Simulation summary

Within PET-OMat-S (machine-learned potential), CaIn2PbI3Br3 in P1 is found to have a VRH shear modulus G of 5.13 GPa, a Young's modulus E in the Hill approximation of 13.73 GPa, a highest Γ-point phonon frequency of the simulation cell of 163.8 cm-1, a mixing energy relative to CaIn2PbBr6 and CaIn2PbI6 in the R3 structure of 5.562 meV/atom, a VRH Poisson's ratio of 0.338 and a longitudinal wave velocity of the polycrystalline aggregate of 2.194 km/s.
Within MACE-MPA-0 (machine-learned potential), IrRuCuAl in F-43m is found to have a VRH shear modulus G of 95.75 GPa, a Young's modulus E in the Hill approximation of 249.4 GPa, a single-crystal elastic constant C11 of 303.3 GPa, a single-crystal elastic constant C12 of 163.7 GPa, a single-crystal elastic constant C44 of 118.3 GPa and a VRH Poisson's ratio of 0.302.